Computed values

1. interstitial oxygen in amorphous indium gallium oxide (In:Ga = 1:5), at a site where it rests at charge 0 as a peroxide ion, with O bonded to Ga at 1.97 Å, Ga at 2.01 Å, and O bonded to Ga at 1.92 Å, Ga at 2.02 Å: HISS (remark: a learned potential made the glass; not checked against measurements, and a related check on crystals missed; a single hole may be bound too weakly; one site in one model) effective correlation energy U_eff -1.74 eV
2. alpha-titanium: r2SCAN (remark: not checked against measurements; the lattice has imaginary phonons at 295 K in one or more functionals) Sharvin conductance per unit area through the (0001) plane 0.684 ×10¹⁵ S/m², Sharvin conductance per unit area through the (10-10) plane 0.593 ×10¹⁵ S/m², Sharvin conductance per unit area through the (11-20) plane 0.609 ×10¹⁵ S/m², Sharvin conductance per unit area through the (10-11) plane 0.619 ×10¹⁵ S/m², average Sharvin conductance per unit area over all plane orientations 0.630 ×10¹⁵ S/m²
3. bare Cu(111) slab, reaction Ru(tmm)(CO)3 → Ru(tmm)(CO)2* + CO* (Ru(tmm)(CO)3 = tricarbonyl(trimethylenemethane)ruthenium) at a full inhibitor layer of aniline (bound by aniline → C6H6N* + ½ H2; 5.4 per nm²), 1.48 nm² cell, gas at 10 Pa: transition-state theory on rev-vdW-DF2//r2SCAN+rVV10 (remark: not checked against measurements; a higher saddle may lie on the way; a surface atom is drawn up, over an unknown barrier; an unconfirmed saddle; with estimated vibrations) Arrhenius activation energy at 250 °C, relative to the adsorbed state 2.13 eV, base-10 logarithm of the unimolecular rate constant from the adsorbed state in s⁻¹ at 250 °C -7.4, lg(k_rev/s⁻¹), T = 250 °C 10.7, log10 of the forward turnover frequency in s⁻¹ at 250 °C, neglecting the reverse reaction -19.0
4. single Mn atom on suspended graphene with a hexavacancy (one C6 ring missing) whose 6 rim atoms are each saturated with one H: RPBE on r2SCAN+rVV10 geometries (remark: not checked against measurements; assumes that the spin changes freely) out-of-plane migration barrier through the layer from the landing site 1.24 eV
5. gas-phase reaction In(iPr)Cl2 → InCl2 + iPr: a collision-limit estimate on CCSD(T)//PBE0-D3(BJ) (remark: not checked against measurements) log10 of the upper limit to the high-pressure-limit rate constant (s⁻¹) at 200 °C -6.4, log10 of the upper limit to the high-pressure-limit rate constant (s⁻¹) at 300 °C -1.9, log10 of the upper limit to the high-pressure-limit rate constant (s⁻¹) at 400 °C 1.3
6. non-crystalline In–Ga–Zn oxide with [In]:[Ga]:[Zn] = 3:1:1, O atom (bonded to 1 In and 3 Zn; 2.65 Å from the defect) at interstitial H (charge -1; as H on metal; nearest metals In at 1.9 Å, In at 1.9 Å, Ga at 2.7 Å, Zn at 3.0 Å and Zn at 3.0 Å): HSE06 on r2SCAN geometries (remark: such values missed their lab check; a learned potential made the glass; usually not the lowest form at this charge; includes a lasting rearrangement of the glass) C_Q(¹⁷O) 2.84 MHz
7. MoF3 on the (110) surface of molybdenum: r2SCAN+rVV10//rev-vdW-DF2 (remark: the same calculation in rev-vdW-DF2 missed its lab check on binding energies; some starts fell apart, so it may be short-lived) G_ads (harmonic), 10 Pa, 200 °C -2.81 eV, G_ads (harmonic), 10 Pa, 300 °C -2.53 eV, G_ads (harmonic), 10 Pa, 400 °C -2.25 eV
8. wurtzite GaN with 16.7% Zn and 16.7% Hf on the cation sublattice, (0001) film at 0% biaxial strain, one quasi-random Ga32Zn8Hf8N48 cell: PBEsol (remark: the same calculation in HSE06 missed its lab check) calculated band gap (counting any defect levels) 1.27 eV
9. hexagonal palladium silicide (Pd2Si) (space group P-62m), r2SCAN structure: LAK + Boltzmann transport with a constant relaxation time (remark: the same calculation in r2SCAN missed its lab check on Hall coefficients for a constant mean free path; the mean Hall coefficient's sign depends on the scattering that is assumed) 295 K ordinary Hall coeff. (low field, B along a, − for electrons, + for holes) 2.46 ×10⁻¹⁰ m³/C, ordinary Hall resistivity per unit field ρ_H/B at 295 K for weak B along c (negative for electron-like conduction) -6.50 ×10⁻¹⁰ m³/C, low-field ordinary Hall constant at 295 K, averaged over field directions (positive if hole-like) -0.528 ×10⁻¹⁰ m³/C
10. CoSi2 deposition on silicon-terminated CoSi2(111) by thermal ALD with alternating pulses of Co[MeC(NMe)2]2 (first) and Si3H8, doses: 10 Pa for 2 s then 100 Pa for 10 s, with 5 s purges, Me-amd: N,N'-dimethylacetamidinate: a mean-field microkinetic model on optB88-vdW//rev-vdW-DF2 (worse than guessing on published processes) (remark: this model missed its lab check; growth from the precursor alone may be false; the precursor already loosens a ligand as it lands; the model has no sink for the precursor's carbon, so any that stays limits growth; self-limited growth; the amount may depend on the film's assumed reach) net growth per cycle (GPC) of Co at 300 °C 24 atoms/nm², net growth per cycle (GPC) of Si at 300 °C 49 atoms/nm²
11. the gas-phase reaction [AlCl2(OMe)]2 → 2 AlCl2(OMe): ωB97M(2)//PBE0-D3(BJ) (remark: not checked against measurements) Δ_dissH(298 K) 287.3 kJ mol⁻¹
12. gas-phase ion-pair formation e⁻ + PH(NMe2) → P(NMe2)⁺ + H⁻ + e⁻: CCSD(T)//ωB97X-D3(BJ) (remark: not checked against measurements) thermodynamic threshold (T = 0 K) 9.23 eV